DFT results

At the r²SCAN level, SrCaGeS4 in P21/m shows a volume per atom of 24.3 Å^3/atom.